| Compound | Case | Functional | Remark | XPS chemical shift of Zr 3d5/2 from the substrate component [eV] | Zr 3d5/2 CLS in the initial-state approximation, relative to the substrate peak [eV] | Zr 3d5/2 core-level shift from the substrate line (final-state part only) [eV] |
|---|---|---|---|---|---|---|
| hydroxyl-covered monoclinic ZrO2(001) with a bridging OH density of 7.5 × 10¹⁴ cm⁻² | surface Zr atom (bonded to 6 O, and to O of the adsorbate; 1.1 Å below the adsorbate-free surface's top heavy atom) beside the adsorbed product of the step O-Hf(NMe2)3* + H2O → O-Hf(NMe2)2(OH)* + HNMe2 (earlier: Hf(NMe2)4 binds at O-H and loses NMe2 as HNMe2), adsorption density 0.93 nm⁻² | r²SCAN ΔSCF on r²SCAN+rVV10 geometries | its lab check passed, but had no case like this; the product may have lower forms; less sure for a transition metal in a compound | -0.07 | -0.21 | 0.14 |